Simulation summary

With DFT-HSE06, we obtain for hexagonal BiF3 (bismuth fluoride) in P63/mmc an optical absorption threshold at 10 per micron of 6.806 eV, a reflectance at 589 nm of 8.252 %, an index of refraction at 589 nm of 1.806, an optical extinction coefficient at a wavelength of 589 nm of 0.000, an index of refraction at 193 nm of 2.394 and an optical extinction coefficient at a wavelength of 193 nm of 0.000. As measured, BiF3 (cubic, Fm-3m) has a refractive index of 1.74 (at 589 nm).